First-principles data

Crystal, Symmetry, Case, Functional, Remark, Result
Rb3BAs2, "C2/c, no. 15", "(110)-oriented surface, 6.5-Å-thick slab", HISS, -, calculated energy band gap 1.7 eV
Pd4Se3S5, "P3m1, no. 156", -, HSE06+D3(BJ), -, formation energy per atom -0.3 eV atom⁻¹
ZrV2Ru3, P4/mmm, "(110) surface, 4.2 Å film", SevenNet-0 (machine-learned potential), -, surface formation energy 1.4 J/m^2
SrV3O8, C2/m, "(100) surface, 12.9 Å film", DFT (r2SCAN), -, CBM depth below vacuum 5.0 eV
SbTeBr, "P3m1, no. 156", -, HSE12, -, calculated energy band gap 1.4 eV
Ni2Ge, "P-62m, no. 189", "As dopant on a Ge site (site 1 of 2), 1-in-9 replacement", hybrid DFT (HSE06), doubtful: it relaxed to a cell whose proportions differ from the given one's by over 8%, ΔE_sub -0.2 eV
Hg5CdSe6, "P31m, no. 157", -, Stillinger-Weber (force field), -, cell volume per atom 28 Å³/atom
Ag2Al2STe3, C2, "Sb substituting for S, 1 in 6", DFT (r2SCAN), -, lattice constant a 13.14 Å; unit-cell edge length b 6.319 Å; lattice parameter c 6.178 Å; average distance from the dopant site to its 4 nearest neighbors 2.674 Å; volumetric strain based on volume per atom 1.434 %
AlCa3Na3P4, "P63mc, no. 186", "Sb dopant on a P site (4-fold site), 1-in-16 replacement", r²SCAN+rVV10, -, calculated largest gap near E_F 1.304 eV; calculated highest occupied to lowest unoccupied eigenvalue gap 1.304 eV
Al3Cu8Ru, "P3m1, no. 156", "neutral vacancy on the Al sublattice (next to 13 Cu and 1 Ru), 48-atom host supercell, chemical potentials taken from the elemental phases", rev-vdW-DF2, doubtful: it includes the strain energy of another functional's geometry, ΔE_f 1.8 eV
Mg3BN3, P63/mmc, "Rh substituting for Mg (3-fold site), 1 in 24", AM05, "doubtful: the moment doesn't fit the electron count, so bands are partly filled on this k-mesh", total spin moment per cell 0.875 Bohr magnetons; maximum local spin moment 0.505 Bohr magnetons
NiCo, "P-6m2, no. 187", "(11-20)-oriented surface, 6.1-Å-thick slab", DFT (PBEsol), -, surface formation energy 2.9 J/m^2
Zn8CdMgTe10, "P1, no. 1", "neutral vacancy on the Te sublattice (site 7 of 10), supercell of 40 atoms", DD-r²SCANH, -, calculated largest gap near E_F 2.188 eV; calculated highest occupied to lowest unoccupied eigenvalue gap 2.188 eV
Cu4Ru2La3, "C2/m, no. 12", "(110)-oriented surface, 7.8-Å-thick slab", DFT (r2SCAN), -, average nearest-neighbor distance 2.427 Å; slab thickness between the outermost nuclei 6.493 Å; minimum nearest-neighbour distance 2.268 Å
Sc6C2Bi3, "I4/mmm, no. 139", "(101)-oriented surface, 13.0-Å-thick slab", HSE12s, -, electronic density of states near the Fermi level (within about 0.2 eV) 0.410 states/eV per atom
PdMoTa2, "P4/mmm, no. 123", "(110)-oriented surface, 4.6-Å-thick slab", r²SCAN+SOC, -, surface formation energy 2.3 J/m^2
L12 Pd3V, -, "Bi dopant on a Pd site, 1-in-24 replacement", DFT (PBEsol), doubtful, ΔE_sub 1.2 eV
Sn3Ga2Zn3N8, "P-4, no. 81", -, DFT (LDA), -, formation energy per atom -0.4 eV atom⁻¹
In3Au3S3TeSe2, "Cm, no. 8", -, PBEsol+D3(BJ), doubtful: it includes the strain energy of another functional's geometry, "energy of mixing ΔE_mix (reference states: AuInSTe and AuInSSe, both in space group R3m) 2.375 meV atom⁻¹"
Nb2Cs5S4Br9, "Immm, no. 71", "neutral vacancy on the Br sublattice (site 3 of 3), supercell of 40 atoms", DFT (r2SCAN), -, average outward relaxation of the first-neighbor shell around the defect 0.186 Å; maximum displacement of a host atom from its unrelaxed position 0.563 Å
Ta3B4, "Immm, no. 71", "O dopant on a B site (9-fold site), 1-in-20 replacement", hybrid DFT (HSE06), -, electronic density of states near the Fermi level (within about 0.4 eV) 0.219 states/eV per atom
RhIr3, "P63/mmc, no. 194", "(0001)-oriented surface, 4.4-Å-thick slab", hybrid DFT (HSE06), doubtful: it includes the strain energy of another functional's geometry, surface formation energy 2.4 J/m^2
CdZn2STe2, I-4m2, "(100) surface, 4.2 Å film", r²SCAN+D3(BJ)-ATM, -, CBM depth below vacuum 3.3 eV
Sn2Zn2KRb3, "Pm, no. 6", "Cs dopant on a Rb site (site 3 of 3), 1-in-12 replacement", DFT (PBEsol), -, ΔE_sub -0.1 eV